DFT results

formula & space group & system & functional & result \\
\hline
B2CSe & I-42d & keeping the B2CS lattice & DD-RSH-CAM & calculated smallest valence-to-conduction band gap at the same k-point 1.583 eV \\
Pd3Ag6Sn2Bi & P3m1 & - & r2SCAN & N(E) within ~0.4 eV of EF 0.298 states/eV per atom \\